First-principles data

Compound & Symmetry & Theory & Calculated density [g cm⁻³] & Energy relative to competing phases [meV/atom] & Cohesive energy E$_c$ [eV atom⁻¹] & Density of states at the Fermi energy [per eV per atom] \\
\hline
Mo3Co2Si3 & Pm & DFT-r2SCAN & 8.16 & 85 & 5.39 & 0.52 \\
MgTaN$_2$ & I4$_1$/amd & DFT-r2SCAN & 9.53 & 72 & 6.10 & 0.20 \\
MnCr$_2$O$_6$ & P4$_2$/mnm & DFT-r2SCAN & 5.03 & 17 & 5.14 & 0.13 \\
RbIrGe & P4/nmm & DFT-r2SCAN & 5.88 & -114 & 4.25 & 0.25 \\